First-principles data

Within MACE-MPA-0 (machine-learned potential), GeO6PbTe (#149) is found to have a bulk modulus B of 95 GPa.
Au2Nb3 (#139) was studied in HSE06, where its density of states within about 0.2 eV of the Fermi energy equals 0.524 states/eV per atom, its G_Hill equals 59.88 GPa, its VRH Young's modulus equals 162.6 GPa, its C11 equals 264.6 GPa, its C12 equals 165.8 GPa and its C13 equals 142.0 GPa.